Simulation summary

crystal  symmetry  system  method  remark  result
NbMoPt₄  #47  -  PET-OMat-S (machine-learned potential)  -  lowest zone-centre optic mode frequency (negative when imaginary) 75.13 cm^-1
Mn8Co  I4/mmm  (110) surface, 10.4 Å film  SevenNet-0 (machine-learned potential)  -  surface energy 2.21 J/m2
InGa2B2Sb5  R3m  (11-20) surface, 4.1 Å film  optPBE-vdW  -  calculated minimum vertical band gap 1.187 eV
Nb₅Te  #12  substitutional selenium impurity at the tellurium site, 1 out of 4  PET-MAD-S 1.6 (machine-learned potential)  -  ΔE_sub -0.28 eV
BaAsF  #63  (110) face, 8.5 Å thick  r²SCAN  -  mean nearest-neighbour (NN) spacing 2.543 angstrom; separation of the film's two opposite outermost atomic planes 6.782 angstrom; separation of the closest pair of atoms 2.470 angstrom
SrMg₂PtGe  #107  (100) face, 6.6 Å thick  HSE  -  workfunction 3.25 eV
Ca₅Pd₄Ag  #123  (110) face, 9.9 Å thick  MACE-MPA-0 (machine-learned potential)  -  surface energy 0.60 J/m2
BaCuBi  #187  (112̄0) face, 6.9 Å thick  HISS  -  E_vac − E_CBM 3.05 eV
Sr8S2TeSe5  Immm  -  HSE  -  mixing enthalpy with respect to Cmmm Sr₄SSe₃ and Cmmm Sr₄STe₃ 5.394 meV atom⁻¹
NbCuAl₂  #123  neutral aluminum vacancy, 32-atom host supercell  r²SCAN  -  mean radial displacement of the defect's first coordination shell (positive outward) -0.022 angstrom; maximum atomic displacement in the host lattice 0.101 angstrom
Fr2NiCl6  Fm-3m  -  GGA-PBEsol  doubtful  direction-averaged hole mass mh (harmonic mean) 2.861 m_0
Pd2Bi  Cmc21  -  r2SCAN+SOC  -  electronic density of states near the Fermi level (within about 0.4 eV) 0.352 states/eV per atom
HfTaC₂  #166  neutral antisite tantalum on the hafnium sublattice, pure-element reservoirs, 28-atom supercell  DFT-LDA  doubtful: it includes the strain energy of another functional's geometry  defect formation energy 1.02 eV
Fe₃Mo₃Co  #107  -  EAM (force field)  -  volume 13.4 Å^3/atom
CdGePAs  #5  -  r²SCAN  -  calculated widest gap in the density of states around EF 0.677 eV; calculated gap between the highest occupied and lowest unoccupied levels 0.677 eV
Ti₅VGa₆  #71  neutral antisite gallium on the titanium sublattice (site 2 of 3), pure-element reservoirs, 36-atom supercell  r²SCAN  -  defect formation energy 1.01 eV